Task: estimate the band alignment in G0W0 (on r2SCAN's bands) result for the (1 1 0) face of orthorhombic GaAsO4 (gallium(III) arsenate) (space group No. 20) (remark: about 0.4 eV more on a face of like energy).
Answer: E_vac − E_VBM at the G0W0 level 10.90 eV and EA (G0W0, most stable surface) 4.19 eV